1. Sr3Zn2Sn2 (space group Immm), (100) surface, 11.4 Å film: DFT-PBEsol electronic DOS in a window of about ±0.2 eV centered on the Fermi energy 0.689 states/eV per atom
2. Sr<sub>5</sub>Si<sub>4</sub> (space group C2/m), (010) face, 7.2 Å film: DFT (r2SCAN) electronic DOS in a window of about ±0.2 eV centered on the Fermi energy 0.567 states/eV per atom
3. Fe<sub>6</sub>Co, slab cut parallel to the (11-20) plane, about 10 Å thick ({321} on the underlying cubic axes), with Al for the outermost Fe: DFT-PBEsol electronic DOS in a window of about ±0.2 eV centered on the Fermi energy 0.831 states/eV per atom, spin polarisation of the electronic states near the Fermi level -6.46 %, largest local magnetic moment (spin contribution) 2.469 μ_B
4. Mg<sub>6</sub>Pt<sub>2</sub>Ag (space group P-3m1), (10-10) face, 11.9 Å film: DFT (r2SCAN) electronic DOS in a window of about ±0.2 eV centered on the Fermi energy 0.346 states/eV per atom
5. In8Sn3 (space group C2/m), (110) surface, 8.7 Å film: hybrid DFT (HSE06) electronic DOS in a window of about ±0.2 eV centered on the Fermi energy 0.304 states/eV per atom
6. Rh<sub>5</sub>Pt<sub>2</sub> (space group I4/mmm), (100) face, 6.7 Å film: BEEF-vdW electronic DOS in a window of about ±0.2 eV centered on the Fermi energy 1.825 states/eV per atom
7. Pd<sub>2</sub>SnSe<sub>3</sub> (space group P-3m1), (0001) face, 5.0 Å film: r²SCAN+SOC electronic DOS in a window of about ±0.2 eV centered on the Fermi energy 0.607 states/eV per atom
8. Sc<sub>3</sub>Mo<sub>4</sub> (space group I4/mmm), (100) face, 6.3 Å film: DFT (r2SCAN) electronic DOS in a window of about ±0.2 eV centered on the Fermi energy 1.554 states/eV per atom